First-principles data

- bare anatase TiO2(101), F atom (bonded to Cl) of intact adsorbed ClF3, coverage 0.86 per nm²: r²SCAN+rVV10 (remark: at best metastable, as a reacted form is lower) F–Cl bond length 1.68 angstrom, height h above the top non-H atom of the adsorbate-free slab 3.1 angstrom